Calculated properties

| Crystal | Space group | Method | Result |
|---|---|---|---|
| In4Ni4Bi3Sb | P-43m, No. 215 | SOGGA | average volume per atom 20.6 Å3/atom |
| W3Zn | Pm-3n, No. 223 | r2SCAN | ΔEf 0.20 eV/atom |
| Mg3Zn2Ag3 | P-62m, No. 189 | LDA (VWN) | D(E) averaged from about 0.2 eV below to about 0.2 eV above EF 0.313 states/eV per atom |
| ordered GaP0.6Sb0.4 | R3m, No. 160 | PBEsol | lowest zone-centre optic mode frequency (negative when imaginary) 35.82 1/cm |